[r2SCAN with spin-orbit coupling] HfPbO3 [No. 161]: spin splitting at the top of the valence band with the r2SCAN meta-GGA = 10 meV, valence-band-edge Rashba constant calculated with r²SCAN = 0.25 eV Å, r2SCAN share of the spin texture along one axis near the VBM = 85 %, overall weight of one spin axis in the VB-edge spin texture with the r2SCAN meta-GGA = 50 %, r2SCAN spin splitting at the conduction band minimum = 15 meV